Computed values

crystal, space group, experimental value, functional, E_form [eV/atom]
Ni3MgGe2, P6mm, -, DFT-r2SCAN, -0.29
AlIr3Th2, R-3m, -, DFT-r2SCAN, -0.97
W2HgSmO8, P-1, -, r2SCAN+rVV10, -2.45
Ba3RbO2, P21/m, -, DFT-r2SCAN, -1.81
NiBaH3, Pm-3m, -, DFT-r2SCAN, -0.37
Rb4LiSn8TeI3Cl16, P1, -, HSEsol, -1.23
AcMg2Bi2, P-3m1, -, r2SCAN+rVV10, -0.64
Sc4SbS3, P63/mmc, -, DFT-r2SCAN, -1.84
Ga5Sb2, R-3m, -, rev-vdW-DF2, 0.04
ZrLa2Se5, Pnma, -, r2SCAN+rVV10, -2.10
FeMn3As2, P4mm, -, DFT-r2SCAN, -0.21
ilmenite-type CuVO3, R-3, -, DFT-HSE06, -1.74
Bi2Al4O9, Pbam, -, DFT-r2SCAN, -2.66
TiPt5Mg3Sr3O18, C2, -, DFT-r2SCAN, -1.95
V4MnZnK4O14, C2/m, -, r2SCAN+U, -2.30
GeSi7C8, P-4m2, -, DFT-HSE06, -0.19
Co4MnY, P-6m2, -, DFT-r2SCAN, -0.13
ThZnN2, P63/mmc, -, DFT-HSE06, -1.00
MoI3, Pmmn, MoI3 (phase not stated): formation enthalpy -113 kJ/mol, r2SCAN+rVV10, -0.37
PbSb2O6-type SrSb2O6, -, -, DFT-r2SCAN, -2.08
tetragonal ADA (NH6AsO4), -, formation enthalpy -251.47 kcal/mol (298 K), DFT-r2SCAN, -0.93
LiVWS4, Pmma, -, r2SCAN+rVV10, -1.16
K7GeO4(PO4), P21, -, DFT-HSE06, -1.91
Co2As, Amm2, Co2As (phase not stated): formation enthalpy -0.195 eV/atom (298 K), DFT-r2SCAN, 0.00